Simulation summary

gaseous PtBr4, name: platinum tetrabromide | binary-encounter-Bethe (BEB) theory on Hartree-Fock orbitals with an ωB97M-V threshold (remark: not checked against measurements; Hartree-Fock's electronic state may differ from DFT's; a ground state's spin is unsure) | peak total electron-impact ionization cross section 19.8 Å² | electron energy at the peak of the ionization cross section 66 eV